compound & symmetry & functional & remark & N(E) within ~0.4 eV of EF [states/eV per atom] \\
\hline
V2MoSi & P42/mmc & DFT (r2SCAN) & doubtful: the average over energy may be far from the value at the Fermi level itself, and can even change the other way & 0.743 \\